At the r2SCAN+rVV10 level, the reaction F(g) → F(surface) on rearranged form of bare C54-TiSi2(001), after adsorbing 30.6 F per nm² (simulation cell with a 1.57 nm² cross-section parallel to the surface) (remark: not checked against measurements; a rebuilt layer, which a real surface needn't reach) shows an integral reaction energy at this coverage, averaged from zero coverage of -5.11 eV.
According to rev-vdW-DF2//r2SCAN+rVV10, the reaction H2O(g) → O(surface) + H2(g) on O/Ag(100) with 12.0 O atoms nm⁻² adsorbed on the originally clean surface (simulation cell with a 1.33 nm² cross-section parallel to the surface) (remark: r2SCAN+rVV10 missed its lab check; a rebuilt layer, which a real surface needn't reach) has an integral reaction energy at this coverage, averaged from zero coverage of 1.96 eV.
At the rev-vdW-DF2//r2SCAN+rVV10 level, the reaction NH3(g) → N(surface) + 3/2 H2(g) on N/Rh(111) with 16.1 N atoms nm⁻² adsorbed on the originally clean surface (simulation cell with a 0.75 nm² cross-section parallel to the surface) (remark: r2SCAN+rVV10 missed its lab check; a rebuilt layer, which a real surface needn't reach; r2SCAN+rVV10's magnetism here may be an artefact) shows an integral reaction energy at this coverage, averaged from zero coverage of 1.28 eV.
According to r2SCAN+rVV10, the reaction F(g) → F(surface) on F/Au(100) with 3.0 F atoms nm⁻² adsorbed on the originally clean surface (simulation cell with a 1.34 nm² cross-section parallel to the surface) (remark: this method missed its lab check) has an integral reaction energy at this coverage, averaged from zero coverage of -3.13 eV.
According to RPBE//r2SCAN+rVV10, the reaction HCl(g) → HCl(surface, split or whole) on AlN(10-10) terminated by one NH2 per top Al and one H per top N, loaded with 8.6 HCl/nm² (simulation cell with a 0.93 nm² cross-section parallel to the surface) (remark: not checked against measurements; a rebuilt layer, which a real surface needn't reach) has an integral reaction energy at this coverage, averaged from zero coverage of -0.94 eV and a mean reaction energy between 6.5 nm⁻² and this coverage of -0.72 eV.
At the HSE06//r2SCAN+rVV10 level, the reaction HF(g) → HF(surface, split or whole) on rearranged form of bare monoclinic ZrO2(001), after adsorbing 2.8 HF per nm² (1.07 nm² cell) (remark: not checked against measurements; a rebuilt layer, which a real surface needn't reach) shows an integral reaction energy at this coverage, averaged from zero coverage of -2.09 eV and a mean reaction energy between 0.9 nm⁻² and this coverage of -1.96 eV.
At the rev-vdW-DF2//r2SCAN+rVV10 level, the reaction H2O(g) → O(surface) + H2(g) on Ge(110) with a full H monolayer, one per outermost Ge, plus 1.5 adsorbed O per nm² (simulation cell with a 1.36 nm² cross-section parallel to the surface) (remark: r2SCAN+rVV10 missed its lab check on metals) shows an integral reaction energy at this coverage, averaged from zero coverage of -0.19 eV.
According to rev-vdW-DF2//r2SCAN+rVV10, the reaction NH3(g) → N(surface) + 3/2 H2(g) on N/Nb(110) with 6.5 N atoms nm⁻² adsorbed on the originally clean surface (simulation cell with a 0.92 nm² cross-section parallel to the surface) (remark: r2SCAN+rVV10 missed its lab check; a rebuilt layer, which a real surface needn't reach) has an integral reaction energy at this coverage, averaged from zero coverage of -1.84 eV.
According to RPBE//r2SCAN+rVV10, the reaction HF(g) → HF(surface, split or whole) on SrO-terminated tetragonal SrTiO3 (001), originally clean, after adsorbing 5.0 HF per square nanometre (simulation cell with a 1.21 nm² cross-section parallel to the surface) (remark: not checked against measurements; a rebuilt layer, which a real surface needn't reach) has an integral reaction energy at this coverage, averaged from zero coverage of -1.62 eV and a mean reaction energy between 2.5 nm⁻² and this coverage of -1.40 eV.
At the rev-vdW-DF2//r2SCAN+rVV10 level, the reaction OH(surface) + 1/2 Br2(g) → Br(surface) + 1/2 O2(g) + 1/2 H2(g) on hydroxylated rutile SnO2(110), with 4.7 terminal OH and 4.7 bridging OH per nm², after replacing 9.3 OH per nm² by Br (1.29 nm² cell) (remark: not checked against measurements; sensitive to the slab's thickness) shows an integral reaction energy at this coverage, averaged from zero coverage of 2.08 eV.
According to rev-vdW-DF2//r2SCAN+rVV10, the reaction H(surface) + 1/2 F2(g) → F(surface) + 1/2 H2(g) on diamond(100)-(2×1), with one H on each dimer atom, after replacing 7.9 H per nm² by F (simulation cell with a 1.01 nm² cross-section parallel to the surface) (remark: r2SCAN+rVV10 missed its lab check on metals) has an integral reaction energy at this coverage, averaged from zero coverage of -2.00 eV.
According to r2SCAN+rVV10, the reaction N(surface) + 3 HF(g) → 3 F(surface) + NH3(g) on β-Si3N4(0001) with 6.0 F and 6.0 NH per nm², after replacing 1.3 N per nm² by 3 F each (1.50 nm² cell) (remark: not checked against measurements; a rebuilt layer, which a real surface needn't reach) has a mean reaction energy between 0.7 nm⁻² and this coverage of -2.67 eV.
At the rev-vdW-DF2//r2SCAN+rVV10 level, the reaction OH(surface) + 1/2 Br2(g) → Br(surface) + 1/2 O2(g) + 1/2 H2(g) on hydroxylated bixbyite Y2O3(111) [3.1 bridging OH nm⁻², 3.1 OH nm⁻² → Br] (simulation cell with a 1.94 nm² cross-section parallel to the surface) (remark: not checked against measurements) shows an integral reaction energy at this coverage, averaged from zero coverage of 1.32 eV.
At the RPBE//r2SCAN+rVV10 level, the reaction S(g) → S(surface) on hexagonal 4H-SiC(11-20), initially bare, with S adsorbed at 3.7 per nm² (simulation cell with a 1.07 nm² cross-section parallel to the surface) (remark: r2SCAN+rVV10 missed its lab check on metals) shows an integral reaction energy at this coverage, averaged from zero coverage of -4.30 eV.
According to rev-vdW-DF2//r2SCAN+rVV10, the reaction HF(g) → HF(surface, split or whole) on GaN(0001) with 75% of the surface Ga atoms terminated by OH and 25% by H2O, after adsorption of 7.6 HF/nm² (simulation cell with a 1.05 nm² cross-section parallel to the surface) (remark: not checked against measurements; a rebuilt layer, which a real surface needn't reach; the polar slab has an unscreened field; the starting surface has a lower form) has an integral reaction energy at this coverage, averaged from zero coverage of -1.13 eV and a mean reaction energy between 5.7 nm⁻² and this coverage of -1.08 eV.
According to HSE06//r2SCAN+rVV10, the reaction HBr(g) → HBr(surface, split or whole) on clean adatom/rest-atom reconstructed Si(111)-(2×2) after uptake of 3.9 HBr/nm² (simulation cell with a 1.53 nm² cross-section parallel to the surface) (remark: r2SCAN+rVV10 missed its lab check on metals; a rebuilt layer, which a real surface needn't reach) has an integral reaction energy at this coverage, averaged from zero coverage of -2.64 eV and a mean reaction energy between 2.0 nm⁻² and this coverage of -2.32 eV.